Relaxed structures from a DFT study of Se on Si's site at the perfect screw dislocation in Si (Fd-3m)

They can include metastable forms and reference structures, such as a clean host or a free molecule. Learned potentials proposed many of the starting structures, and made any amorphous part.

The defect in the dipole's cell (SeSi575, charge +1, net moment 1 μB), relaxed in r2SCAN:
576
Lattice="20.3435 -18.8596 1.9249 19.8426 18.8596 -1.9245 0 0 15.3992" pbc="T T T"
Si 28.886 9.82 -0.944
Si 13.283 8.964 -0.691
Si 26.653 9.077 -0.72
Si 13.278 6.609 -0.625
Si 15.503 9.768 -0.553
Si 24.411 13.011 -0.57
Si 17.761 5.875 -0.458
Si 24.434 5.928 -0.517
Si 19.972 9.039 -0.49
Si 22.193 9.845 -0.528
Si 15.506 12.125 -0.526
Si 22.189 12.204 -0.483
Si 19.979 6.683 -0.443
Si 17.723 12.929 -0.448
Si 17.789 3.521 -0.316
Si 17.706 15.283 -0.323
Si 19.916 16.102 -0.298
Si 19.858 18.454 -0.056
Si 13.571 -0.453 0.05
Si 15.735 0.363 -0.026
Si 39.075 0.381 -0.006
Si 5.599 0.444 0.077
Si 28.806 0.533 0.327
Si 34.703 3.491 0.284
Si 24.648 -3.503 0.398
Si 13.504 -2.812 0.36
Se 32.487 2.504 0.412
Si 5.489 2.788 0.353
Si 26.871 -2.695 0.541
Si 11.319 -3.701 0.645
Si 7.72 3.51 0.605
Si 11.306 -6.02 0.722
Si 7.711 5.885 0.7
Si 29.143 -6.67 0.837
Si 29.999 6.683 0.877
Si 30.014 9.041 0.933
Si 9.053 -6.681 1.05
Si 9.926 6.653 1.048
Si 9.925 9.017 0.969
Si 31.358 -5.904 1.178
Si 27.749 6.013 1.198
Si 12.16 9.76 1.188
Si 31.348 -3.528 1.274
Si 12.204 2.678 1.349
Si 27.727 3.697 1.29
Si 14.409 5.844 1.346
Si 25.542 9.854 1.251
Si 25.544 12.218 1.306
Si 6.764 -2.662 1.378
Si 16.631 6.643 1.441
Si 23.319 6.709 1.417
Si 16.626 8.999 1.388
Si 23.316 9.066 1.381
Si 18.846 9.804 1.434
Si 14.379 12.911 1.382
Si 4.546 -3.485 1.499
Si 33.583 -2.817 1.503
Si 25.547 2.795 1.549
Si 14.424 3.486 1.494
Si 21.101 5.903 1.489
Si 18.84 12.159 1.472
Si 21.057 12.967 1.465
Si 10.287 -0.549 1.602
Si 18.912 2.733 1.642
Si 21.122 3.547 1.624
Si 21.032 15.321 1.599
Si 33.49 -0.469 1.794
Si 25.502 0.435 1.85
Si 23.336 -0.383 1.923
Si 35.713 0.347 1.884
Si 2.203 0.417 1.899
Si 12.406 0.354 1.883
Si 18.988 0.384 1.908
Si 16.781 -0.432 1.956
Si 6.679 -0.337 2.024
Si 19.17 -16.127 2.162
Si 21.378 -15.305 2.192
Si 21.278 -3.542 2.21
Si 16.832 -2.785 2.187
Si 35.655 2.688 2.245
Si 21.351 -12.951 2.327
Si 19.086 -6.704 2.338
Si 21.306 -5.897 2.348
Si 14.619 -3.589 2.291
Si 23.489 -2.725 2.257
Si 4.364 3.577 2.279
Si 16.885 -12.23 2.368
Si 23.569 -12.147 2.404
Si 16.87 -9.866 2.422
Si 23.566 -9.789 2.438
Si 19.096 -9.062 2.378
Si 14.631 -5.944 2.421
Si 14.643 -13.017 2.455
Si 25.79 -6.627 2.514
Si 10.155 -2.772 2.512
Si 12.408 -9.088 2.627
Si 25.786 -8.983 2.576
Si 12.415 -6.739 2.634
Si 28.037 -3.494 2.585
Si 28.027 -5.863 2.702
Si 8.815 2.869 2.652
Si 31.104 5.986 2.79
Si 8.713 0.563 2.928
Si 28.794 0.587 2.851
Si 30.892 3.697 2.91
Si 28.884 9.839 2.918
Si 7.933 -5.862 3.041
Si 11.059 5.85 3.042
Si 32.507 -6.748 3.102
Si 7.947 -3.494 3.155
Si 30.243 -2.766 3.22
Si 28.751 2.893 3.212
Si 11.063 3.483 3.182
Si 13.284 6.634 3.23
Si 26.647 6.729 3.182
Si 13.277 8.997 3.163
Si 26.655 9.084 3.16
Si 24.428 5.934 3.344
Si 15.504 9.779 3.294
Si 22.19 9.838 3.319
Si 15.498 12.136 3.319
Si 24.409 13.001 3.268
Si 34.713 -3.591 3.431
Si 17.756 5.865 3.389
Si 19.974 6.675 3.403
Si 19.97 9.031 3.357
Si 22.189 12.195 3.363
Si 17.717 12.938 3.401
Si 36.927 -2.789 3.537
Si 3.397 -2.718 3.479
Si 15.563 2.697 3.476
Si 17.779 3.51 3.529
Si 24.439 3.58 3.476
Si 17.697 15.294 3.528
Si 22.233 2.767 3.573
Si 19.908 16.106 3.555
Si 26.759 -0.336 3.73
Si 3.246 -0.378 3.814
Si 36.881 -0.436 3.768
Si 15.607 0.355 3.831
Si 22.29 0.416 3.837
Si 32.478 0.367 3.819
Si 39.087 0.382 3.82
Si 19.837 18.456 3.816
Si 13.381 -0.459 3.931
Si 20.101 -0.404 3.862
Si 5.41 0.438 3.894
Si 22.499 -16.094 4.092
Si 18.035 -15.345 4.115
Si 17.951 -3.57 4.127
Si 20.163 -2.756 4.106
Si 30.372 -0.546 4.143
Si 24.634 -3.487 4.245
Si 13.491 -2.803 4.209
Si 5.476 2.796 4.204
Si 34.503 3.498 4.221
Si 18.007 -12.99 4.273
Si 24.689 -12.93 4.331
Si 20.229 -12.181 4.261
Si 20.22 -9.823 4.306
Si 22.443 -9.018 4.348
Si 15.755 -6.725 4.333
Si 22.437 -6.659 4.298
Si 17.973 -5.925 4.257
Si 15.756 -9.082 4.365
Si 24.66 -5.85 4.394
Si 26.853 -2.664 4.365
Si 32.288 2.681 4.402
Si 13.527 -12.239 4.45
Si 26.911 -12.149 4.503
Si 13.536 -9.883 4.504
Si 26.911 -9.794 4.517
Si 11.259 -3.524 4.46
Si 7.66 3.686 4.491
Si 11.264 -5.898 4.559
Si 7.671 6.005 4.566
Si 29.146 -6.685 4.691
Si 29.14 -9.044 4.764
Si 29.978 6.733 4.769
Si 9.929 9.025 4.819
Si 29.998 9.077 4.812
Si 9.047 -6.659 4.909
Si 9.923 6.667 4.893
Si 31.398 -6.02 5.012
Si 31.409 -3.7 5.083
Si 27.774 5.911 5.073
Si 12.158 9.776 5.064
Si 25.524 9.88 5.103
Si 6.775 -2.694 5.198
Si 12.216 2.648 5.227
Si 27.705 3.539 5.228
Si 14.409 5.831 5.193
Si 16.628 8.995 5.232
Si 23.308 9.069 5.234
Si 25.529 12.232 5.161
Si 14.382 12.912 5.239
Si 4.554 -3.502 5.335
Si 14.435 3.469 5.348
Si 21.092 5.906 5.34
Si 16.632 6.637 5.29
Si 23.307 6.713 5.272
Si 18.85 9.802 5.28
Si 18.846 12.159 5.314
Si 21.066 12.969 5.31
Si 33.593 -2.806 5.355
Si 8.695 0.533 5.448
Si 25.508 2.789 5.435
Si 21.046 15.326 5.44
Si 18.903 2.735 5.49
Si 21.111 3.552 5.475
Si 6.576 -0.37 5.727
Si 33.66 -0.443 5.651
Si 18.969 0.384 5.734
Si 25.674 0.444 5.676
Si 35.827 0.362 5.744
Si 16.779 -0.435 5.76
Si 23.454 -0.377 5.769
Si 2.2 0.415 5.796
Si 12.303 0.324 5.878
Si 19.163 -16.128 6.009
Si 21.376 -15.314 6.034
Si 16.826 -2.785 6.027
Si 14.616 -3.592 6.136
Si 21.286 -3.532 6.065
Si 23.501 -2.718 6.118
Si 35.669 2.701 6.074
Si 4.359 3.574 6.132
Si 21.354 -12.959 6.175
Si 16.883 -12.21 6.222
Si 19.099 -9.051 6.231
Si 19.092 -6.695 6.191
Si 21.312 -5.888 6.201
Si 14.661 -13.009 6.327
Si 23.573 -12.155 6.253
Si 16.877 -9.853 6.274
Si 23.565 -9.798 6.287
Si 14.632 -5.946 6.262
Si 25.792 -9.016 6.419
Si 12.408 -6.725 6.436
Si 25.785 -6.654 6.356
Si 28.006 -3.501 6.406
Si 8.825 2.755 6.357
Si 31.105 3.488 6.45
Si 12.402 -9.081 6.454
Si 28.009 -5.868 6.543
Si 10.165 -2.881 6.506
Si 31.129 5.86 6.578
Si 30.358 -0.577 6.658
Si 10.269 -0.576 6.781
Si 28.873 9.85 6.784
Si 7.916 -5.857 6.903
Si 30.255 -2.885 6.926
Si 11.042 5.845 6.884
Si 32.503 -6.729 6.998
Si 7.917 -3.493 7.035
Si 11.032 3.478 7.004
Si 26.633 6.745 6.994
Si 13.284 8.964 7.006
Si 26.644 9.092 6.99
Si 28.899 2.762 7.105
Si 13.279 6.608 7.073
Si 15.506 9.764 7.14
Si 24.411 13.012 7.132
Si 17.762 5.875 7.243
Si 24.423 5.934 7.192
Si 19.972 9.039 7.211
Si 22.193 9.846 7.174
Si 15.51 12.119 7.16
Si 22.189 12.204 7.218
Si 17.726 12.927 7.246
Si 34.711 -3.593 7.277
Si 3.42 -2.72 7.32
Si 15.582 2.706 7.337
Si 24.409 3.58 7.346
Si 19.98 6.682 7.259
Si 36.921 -2.786 7.396
Si 22.211 2.766 7.428
Si 17.792 3.521 7.388
Si 17.712 15.282 7.366
Si 19.921 16.101 7.396
Si 32.397 0.327 7.533
Si 22.282 0.413 7.645
Si 19.866 18.452 7.632
Si 3.38 -0.377 7.668
Si 20.077 -0.405 7.691
Si 26.658 -0.372 7.716
Si 36.877 -0.436 7.657
Si 15.737 0.364 7.674
Si 39.066 0.385 7.692
Si 13.573 -0.452 7.75
Si 5.603 0.442 7.774
Si 22.49 -16.092 7.949
Si 18.037 -15.338 7.964
Si 17.942 -3.565 7.974
Si 20.153 -2.755 7.953
Si 28.777 0.534 7.99
Si 5.492 2.786 8.048
Si 18.015 -12.985 8.117
Si 20.233 -12.179 8.107
Si 22.436 -6.664 8.148
Si 17.965 -5.921 8.106
Si 24.642 -3.506 8.098
Si 13.506 -2.81 8.061
Si 34.52 3.473 8.062
Si 24.69 -12.93 8.19
Si 20.223 -9.823 8.153
Si 15.751 -9.081 8.215
Si 22.444 -9.02 8.196
Si 15.746 -6.724 8.184
Si 24.659 -5.864 8.241
Si 26.862 -2.698 8.239
Si 32.304 2.645 8.213
Si 13.519 -12.225 8.292
Si 11.32 -3.698 8.346
Si 7.722 3.51 8.302
Si 26.905 -12.129 8.401
Si 13.522 -9.861 8.353
Si 26.907 -9.779 8.394
Si 11.305 -6.016 8.425
Si 7.711 5.884 8.399
Si 29.143 -6.673 8.535
Si 29.143 -9.037 8.614
Si 30.01 6.673 8.573
Si 30.02 9.034 8.639
Si 9.926 6.651 8.747
Si 9.925 9.015 8.667
Si 9.049 -6.659 8.765
Si 31.359 -5.907 8.877
Si 27.758 6.009 8.893
Si 12.161 9.756 8.887
Si 31.354 -3.533 8.966
Si 12.204 2.678 9.049
Si 27.746 3.691 8.978
Si 14.408 5.844 9.046
Si 25.539 9.858 8.961
Si 25.542 12.222 9.012
Si 6.766 -2.664 9.081
Si 16.631 6.643 9.141
Si 23.317 6.712 9.127
Si 16.625 8.999 9.086
Si 23.313 9.069 9.087
Si 18.845 9.804 9.133
Si 14.388 12.888 9.072
Si 4.547 -3.485 9.199
Si 33.587 -2.814 9.205
Si 14.424 3.486 9.194
Si 21.1 5.904 9.195
Si 18.84 12.159 9.169
Si 21.057 12.967 9.164
Si 10.288 -0.548 9.303
Si 25.561 2.795 9.253
Si 21.118 3.548 9.341
Si 21.033 15.32 9.297
Si 18.91 2.735 9.352
Si 33.485 -0.469 9.467
Si 23.332 -0.383 9.626
Si 2.209 0.416 9.593
Si 12.407 0.354 9.584
Si 18.988 0.384 9.611
Si 25.496 0.435 9.552
Si 35.707 0.354 9.584
Si 16.782 -0.432 9.658
Si 6.68 -0.338 9.724
Si 19.16 -16.123 9.858
Si 21.371 -15.305 9.887
Si 21.278 -3.541 9.911
Si 16.832 -2.785 9.888
Si 35.666 2.698 9.925
Si 21.35 -12.95 10.025
Si 19.088 -6.7 10.037
Si 21.307 -5.894 10.048
Si 14.62 -3.589 9.991
Si 23.488 -2.725 9.958
Si 4.37 3.577 9.973
Si 16.882 -12.219 10.066
Si 23.568 -12.147 10.102
Si 16.876 -9.861 10.121
Si 23.566 -9.79 10.137
Si 19.097 -9.056 10.078
Si 14.632 -5.944 10.121
Si 14.659 -13.025 10.158
Si 25.789 -6.629 10.212
Si 10.155 -2.77 10.214
Si 12.411 -9.088 10.327
Si 25.785 -8.984 10.275
Si 12.417 -6.74 10.334
Si 28.036 -3.5 10.28
Si 31.151 3.479 10.263
Si 28.026 -5.867 10.399
Si 8.814 2.869 10.351
Si 31.156 5.843 10.417
Si 28.797 0.563 10.508
Si 8.713 0.564 10.629
Si 28.896 9.818 10.625
Si 11.058 5.849 10.742
Si 32.509 -6.753 10.799
Si 7.931 -5.857 10.756
Si 28.91 2.864 10.811
Si 7.946 -3.489 10.864
Si 30.247 -2.783 10.912
Si 11.061 3.483 10.882
Si 13.282 6.634 10.93
Si 26.663 6.717 10.881
Si 13.277 8.996 10.863
Si 26.662 9.075 10.861
Si 24.441 5.932 11.047
Si 15.504 9.775 10.995
Si 22.187 9.841 11.022
Si 15.501 12.129 11.019
Si 24.406 13.003 10.972
Si 34.734 -3.624 11.102
Si 17.753 5.868 11.091
Si 19.972 6.677 11.106
Si 19.967 9.033 11.059
Si 22.185 12.197 11.065
Si 17.719 12.935 11.101
Si 36.939 -2.799 11.229
Si 3.398 -2.718 11.179
Si 15.559 2.697 11.178
Si 17.773 3.512 11.234
Si 24.47 3.577 11.185
Si 17.701 15.29 11.226
Si 22.254 2.767 11.282
Si 19.911 16.104 11.255
Si 36.907 -0.444 11.44
Si 26.768 -0.341 11.42
Si 3.246 -0.377 11.512
Si 32.505 0.33 11.512
Si 15.605 0.355 11.532
Si 22.295 0.416 11.542
Si 39.107 0.38 11.51
Si 19.842 18.454 11.514
Si 13.38 -0.46 11.632
Si 20.104 -0.403 11.565
Si 5.411 0.438 11.594
Si 22.507 -16.093 11.781
Si 18.04 -15.344 11.817
Si 17.952 -3.569 11.827
Si 20.164 -2.754 11.807
Si 30.381 -0.559 11.811
Si 24.636 -3.487 11.944
Si 13.49 -2.805 11.91
Si 5.476 2.796 11.902
Si 34.535 3.491 11.909
Si 18.012 -12.988 11.966
Si 24.69 -12.93 12.029
Si 20.231 -12.178 11.96
Si 20.222 -9.821 12.004
Si 22.445 -9.016 12.047
Si 15.756 -6.726 12.033
Si 22.439 -6.658 11.998
Si 17.974 -5.924 11.957
Si 13.539 -12.241 12.131
Si 15.758 -9.083 12.062
Si 24.662 -5.85 12.093
Si 26.857 -2.667 12.06
Si 32.327 2.653 12.066
Si 26.912 -12.149 12.202
Si 13.54 -9.887 12.203
Si 26.911 -9.795 12.216
Si 11.259 -3.526 12.16
Si 7.66 3.686 12.19
Si 11.265 -5.901 12.259
Si 7.67 6.005 12.266
Si 29.146 -6.688 12.389
Si 30.032 6.622 12.427
Si 29.14 -9.046 12.463
Si 9.929 9.025 12.52
Si 30.028 8.999 12.491
Si 9.053 -6.673 12.616
Si 9.922 6.667 12.593
Si 31.4 -6.03 12.711
Si 31.413 -3.711 12.776
Si 27.807 5.884 12.761
Si 12.158 9.774 12.766
Si 25.528 9.875 12.8
Si 6.772 -2.69 12.902
Si 12.212 2.648 12.927
Si 27.845 3.512 12.875
Si 14.407 5.831 12.894
Si 16.625 8.997 12.937
Si 23.31 9.068 12.932
Si 25.53 12.229 12.86
Si 14.385 12.9 12.943
Si 4.552 -3.5 13.038
Si 33.622 -2.88 13.031
Si 14.43 3.469 13.048
Si 21.094 5.906 13.039
Si 16.629 6.639 12.992
Si 23.312 6.711 12.97
Si 18.847 9.804 12.982
Si 18.843 12.161 13.018
Si 21.062 12.971 13.013
Si 8.693 0.533 13.15
Si 25.602 2.784 13.115
Si 21.042 15.328 13.144
Si 18.904 2.735 13.189
Si 21.115 3.552 13.173
Si 33.737 -0.536 13.27
Si 6.573 -0.367 13.43
Si 35.875 0.335 13.425
Si 18.968 0.383 13.435
Si 25.7 0.439 13.374
Si 16.778 -0.436 13.46
Si 23.469 -0.373 13.47
Si 2.204 0.415 13.496
Si 12.302 0.323 13.577
Si 19.197 -16.129 13.687
Si 21.399 -15.311 13.728
Si 16.825 -2.786 13.727
Si 35.753 2.683 13.707
Si 14.615 -3.595 13.836
Si 21.291 -3.53 13.765
Si 23.508 -2.716 13.817
Si 4.363 3.575 13.833
Si 21.359 -12.956 13.872
Si 16.89 -12.21 13.916
Si 19.102 -9.049 13.93
Si 19.094 -6.693 13.891
Si 21.315 -5.886 13.9
Si 14.669 -13.014 14.013
Si 23.577 -12.151 13.952
Si 16.88 -9.853 13.973
Si 23.568 -9.795 13.986
Si 14.631 -5.95 13.961
Si 12.407 -9.09 14.147
Si 25.796 -9.012 14.118
Si 12.408 -6.732 14.135
Si 25.789 -6.648 14.056
Si 28.014 -3.494 14.103
Si 8.823 2.756 14.058
Si 31.141 3.441 14.108
Si 28.016 -5.864 14.242
Si 10.164 -2.882 14.205
Si 30.35 -0.564 14.327
Si 31.162 5.827 14.311
Si 10.268 -0.577 14.48
Si 7.916 -5.86 14.6
Si 30.271 -2.882 14.622
Si 11.041 5.845 14.584
Si 32.503 -6.731 14.7
Si 7.917 -3.494 14.735
Si 11.029 3.478 14.704
Si 26.648 6.728 14.678
Si 28.939 2.755 14.852
Si 34.719 -3.608 14.983
Si 3.416 -2.718 15.022
Si 15.579 2.705 15.034
Si 24.444 3.573 15.016
Si 36.926 -2.796 15.098
Si 32.492 0.127 15.136
Si 22.233 2.765 15.112
Si 22.288 0.412 15.341
Si 3.376 -0.375 15.372
Si 20.081 -0.405 15.388
Si 26.682 -0.369 15.419
Si 36.889 -0.447 15.359
Si 22.496 -16.092 15.649
Si 18.098 -15.334 15.646
Si 17.943 -3.566 15.674
Si 20.154 -2.755 15.651
Si 18.022 -12.984 15.811
Si 20.239 -12.176 15.806
Si 22.439 -6.661 15.847
Si 17.966 -5.922 15.806
Si 24.691 -12.929 15.89
Si 20.226 -9.821 15.852
Si 15.753 -9.083 15.914
Si 22.447 -9.017 15.896
Si 15.746 -6.725 15.884
Si 24.663 -5.861 15.941
Si 13.531 -12.224 15.975
Si 26.906 -12.128 16.101
Si 13.522 -9.859 16.053
Si 26.908 -9.777 16.094
Si 29.144 -9.034 16.315
